DFT results

* WAlO4 (I4_1md, No. 109): r2SCAN largest atomic moment 0.40 μB, magnetisation 0.00 T, lead of parallel spins over the best other order -10.2 meV per magnetic atom
* Fe3H2 (P-31c, No. 163): r2SCAN largest atomic moment 2.54 μB, magnetisation 2.33 T, size of the spin polarisation at Fermi level 54 %, lead of parallel spins over the best other order 15 meV per magnetic atom
* SnNi3O5 (Pc, No. 7): r²SCAN+U+rVV10 largest atomic moment 1.67 μB, magnetisation 0.00 T, lead of parallel spins over the best other order -94 meV per magnetic atom
* TiFe3O6 (Cm, No. 8): r²SCAN+U largest atomic moment 3.93 μB, magnetisation 0.41 T, lead of parallel spins over the best other order -53 meV per magnetic atom
* Mo3BN5 (P-3, No. 147): r2SCAN largest atomic moment 0.12 μB, magnetisation 0.01 T, size of the spin polarisation at Fermi level 33 %
* Co2Ru5 (C2/m): r2SCAN largest atomic moment 2.05 μB, size of the spin polarisation at Fermi level 19 %
* Na4CuO3 (Immm): HSE06 largest atomic moment 0.65 μB, magnetisation 0.00 T
* Fe2CaO3 (Pmmn, No. 59): r²SCAN+U largest atomic moment 3.32 μB, magnetisation 0.00 T, lead of parallel spins over the best other order -71 meV per magnetic atom
* WNiCu2O5 (P-1, No. 2): r²SCAN+U largest atomic moment 1.63 μB, magnetisation 0.00 T, lead of parallel spins over the best other order -7 meV per magnetic atom
* LaTi4Pd2 (P-3m1): r2SCAN largest atomic moment 0.53 μB, magnetisation 0.00 T, size of the spin polarisation at Fermi level 0.00 %, lead of parallel spins over the best other order -14 meV per magnetic atom
* Hf3CrN5 (C2/m, No. 12): r2SCAN largest atomic moment 2.35 μB, magnetisation 0.00 T, lead of parallel spins over the best other order -99 meV per magnetic atom
* Al2Zr3 (P4_2/mnm, No. 136): r2SCAN (remark: the magnetic order is undecided) largest atomic moment 0.09 μB, magnetisation 0.03 T, size of the spin polarisation at Fermi level 8 %, lead of parallel spins over the best other order 1 meV per magnetic atom